First-principles data

compound & symmetry & theory & Drude plasma frequency [eV] & r.m.s. Fermi speed [×10⁵ m/s] & bulk resistivity × electron mean free path [×10⁻¹⁶ Ω m²] & ħω_p,min [eV] & largest principal plasma frequency [eV] & figure of merit ρλ along the optimal transport axis [×10⁻¹⁶ Ω m²] \\
\hline
AuFePt$_4$ & P4/mmm & DFT (r2SCAN) & 6.79 & 6.78 & 7.83 & 4.61 & 7.65 & 6.03 \\
Gd$_5$Pb$_3$ & P6$_3$/mcm & DFT (r2SCAN) & 1.65 & 3.38 & 66.5 & 0.95 & 2.53 & 30.6 \\
Al$_2$Ni$_8$Si & C2/m & DFT (r2SCAN) & 4.21 & 3.12 & 9.68 & 3.86 & 4.73 & 8.24 \\
AuCo$_4$Sc$_5$ & P4/mmm & DFT (r2SCAN) & 3.37 & 4.37 & 21.5 & 1.29 & 4.02 & 15.8 \\